Computed values

ordered HgS0.5Se0.5 [P3m1], P dopant on a Se site (site 2 of 3), 1 in 9 by PBE => lattice parameter a 4.322 Å, unit cell dimension c 21.24 Å, mean dopant-site bond length (CN = 4) 2.486 Å, volumetric strain based on volume per atom -0.967 %
Ga2Al2Sb3As [Pm] by LDA => ΔH_mix relative to GaAlSb2 (R3m) and GaAlAs2 (R3m) 12.37 meV/atom
VFePd3Ni3 [P-4m2] by PBEsol => theoretical energy gap 0.00 eV
TiW [Cmmm], (010) face, 6.8 Å film by PBEsol => average nearest-neighbor distance 2.676 Å, distance between the top and bottom atomic planes of the slab 4.546 Å, shortest interatomic contact 2.636 Å